Calculated properties

r2SCAN+SOC run on RhV3Hf2 [No. 166], zirconium atom occupying a hafnium lattice site, site fraction 1/8 finished: substitution energy E_sub = 0.13 eV
HISS run on La2SrP [No. 160] finished: calculated band gap = 0.00 eV
LAK run on wolframite-type WMgO4(001) surface, film 4.9 angstroms in thickness finished: ionization potential (IP) = 8.19 eV
SevenNet-l3i5 (machine-learned potential) run on Mo3AsP2 [No. 155] finished: heat of formation = -0.52 eV atom⁻¹
r2SCAN+SOC run on Pt2Rh4Sc2B(101) surface [No. 139], film 18.4 angstroms in thickness finished: calculated band gap = 0.00 eV
DFT-r2SCAN run on Cu4Ti3Ge2(10-10) surface [No. 189], film 21.2 angstroms in thickness finished: ⟨dNN⟩ = 2.440 Å, height difference between the highest and lowest nuclei in the film = 19.94 Å, shortest interatomic distance = 2.359 Å
PET-OMAD-S (machine-learned potential) run on AlGa3P2Sb2(11-20) surface [No. 156], film 8.2 angstroms in thickness finished: surface energy per unit area = 0.47 J m⁻²
DFT-r2SCAN run on BeP2 [No. 15], vanadium atom occupying a phosphorus lattice site (site 1 of 5), site fraction 1/16 finished: substitution energy E_sub = 3.05 eV
MS-B86bl run on In2Ti2O7 [C2/m], (110) surface, 15.6 Å film finished: ionization potential (IP) = 7.01 eV
DFT-HSE06 run on Ti2CoGe2(100) surface [No. 127], film 12.1 angstroms in thickness finished: DOS within ~0.2 eV of EF = 0.331 states/eV per atom
DFT-r2SCAN run on AlFe3 [No. 123], nickel atom occupying an iron lattice site (next to 2 Al and 12 Fe), site fraction 1/24 finished: substitution energy E_sub = 0.24 eV
DFT-HSE06 run on Pd4Nb(100) surface [No. 87], film 12.5 angstroms in thickness (remark: doubtful: it includes the strain energy of another functional's geometry) finished: surface energy per unit area = 1.92 J m⁻²